{"compound": "AlGdO3 (3 0 1) surface", "space_group": "Pnma, #62", "method": "r2SCAN", "remark": "perhaps lowered by a distortion", "E_surf [J/m2]": 0.9}